NiMnS2 [P6_3mc, No. 186]
functional: r2SCAN+rVV10
cell volume per atom: 15 Å^3/atom

ScInHfS5 [P-1, No. 2]
functional: r2SCAN+rVV10
cell volume per atom: 23 Å^3/atom